First-principles data

r²SCAN run on Ni2RuPt3 (space group Cmmm) finished: enthalpy of formation = -0.05 eV/atom